Calculated properties

We ran AM05 on a (010) slab of Sr3Al2Ge2 (t ≈ 7 Å, outermost Al atoms replaced with Ga) and found that its density of electronic states g(E) within roughly 0.2 eV on either side of the Fermi level is 0.564 states/eV per atom.
When K3RbNa2Ir2Br12 (Cm) is calculated with DFT (PBEsol), the ΔEf is -1.26 eV per atom.
When NiSnSb2 (P3m1, #156) is calculated with mBEEF, the density of electronic states g(E) within roughly 0.2 eV on either side of the Fermi level is 0.497 states/eV per atom and the average electron speed at the Fermi level is 6.139 10⁵ m/s.
When the (11-20) surface of TiSi2C3 (P3m1) (6.3 Å film) is calculated with hybrid DFT (HSE06), the theoretical minimum vertical band gap is 1.756 eV.
When a freestanding sheet of Ga2TeS (P6_3mc, #186) (layer count 2) is calculated with SCAN+rVV10 (remark: doubtful), the EA is 3.76 eV.
We ran DFT (PBEsol) on a substitutional strontium impurity at the rubidium site in Rb2HgSnTe4 (I-42m, #121) (site fraction 1/8) and found that its a-axis length is 8.619 Å, its c lattice constant is 7.355 Å, its mean dopant–neighbour distance over the 10 closest atoms is 3.593 Å and its volume change per atom is -3.228 %.
When the (100) surface of Mg2LaSnGe (I4mm) (6.6 Å film) is calculated with hybrid DFT (HSE06) (remark: doubtful), the density of electronic states g(E) within roughly 0.2 eV on either side of the Fermi level is 0.651 states/eV per atom.
When a substitutional platinum impurity at the titanium site (12-fold site) in Ti5Te4 (I4/m, #87) (site fraction 1/15) is calculated with DFT (PBEsol), the density of electronic states g(E) within roughly 0.4 eV on either side of the Fermi level is 0.810 states/eV per atom.